First-principles data

Interstitial oxygen (O_i) diffusion in platinum in Fm-3m (at the highest saddle for diffusion in three dimensions, O next to 4 Pt) was studied in r2SCAN meta-GGA (remark: run without spin, though r2SCAN would give the crystal moments), where its shortest oxygen-platinum distance equals 1.96 Å, its distance from O to the nearest ideal Pt lattice site equals 1.57 Å and its O jump distance equals 1.97 Å.